Computed values

formula; system; functional; remark; aluminum–oxygen distance for the bond that the reaction forms [Å]; MBO(Al–O) for the bond formed during the reaction
reactant complex of the gas-phase ligand exchange Ir(acac)(cod) + Al(CH3)3 → Ir(CH3)(cod) + Al(acac)(CH3)2; "singlet; acac: acetylacetonate, cod: 1,5-cyclooctadiene"; ωB97X-D3(BJ); -; 2.01; 0.39
post-reactive complex for Ta(CH3O)2(CH3)3 + Al(CH3)3 → Ta(CH3O)(CH3)4 + Al(CH3O)(CH3)2 (ligand exchange, gas phase); calculated as a singlet; ωB97X-D3(BJ); -; 1.83; 0.62
intermediate of the gas-phase ligand exchange Ni(dmap)2 + AlH3 → NiH(dmap) + AlH2(dmap); "singlet, with both the old and the new bonds, off the path; dmap: 1-dimethylamino-2-propoxide"; ωB97X-D3(BJ); spin-contaminated; 1.74; 0.99